First-principles data

1. FePdSb4 (space group P21/c), (001) surface, 12.8 Å film: r2SCAN meta-GGA density of states within about 0.2 eV of the Fermi level 0.470 states/eV per atom
2. CoCu7 (space group P21/m), (010) surface, 5.0 Å film: HSEsol density of states within about 0.2 eV of the Fermi level 0.328 states/eV per atom
3. CuAl4 (space group R-3m), (10-11) surface, 9.7 Å film: HSE06 hybrid DFT density of states within about 0.2 eV of the Fermi level 0.248 states/eV per atom
4. Sr3In4Al2 (space group C2/m), (010) surface, 7.3 Å film: r²SCAN+D3(BJ)-ATM density of states within about 0.2 eV of the Fermi level 0.691 states/eV per atom
5. AgSO4 (space group I-4), (100) surface, 8.8 Å film: HSEsol density of states within about 0.2 eV of the Fermi level 0.368 states/eV per atom
6. (10-10) hexagonal Ca₂Mg₃Zn surface (space group P6₃/mmc, No. 194), 5.3 Å thick: DFT-LDA density of states within about 0.2 eV of the Fermi level 0.878 states/eV per atom
7. Y3As2Bi (space group P-3m1): MGGAC density of states within about 0.2 eV of the Fermi level 0.135 states/eV per atom
8. RuRh8 (space group I4/mmm): WC density of states within about 0.2 eV of the Fermi level 1.130 states/eV per atom